{"formula": "InTaO₄", "sg": "Cmmm, orthorhombic", "case": "+1% (100) biaxial strain", "xc": "PBE", "energy relative to the unstrained cell [meV/atom]": 2.800, "mean in-plane stress, positive in tension [GPa]": 3.771}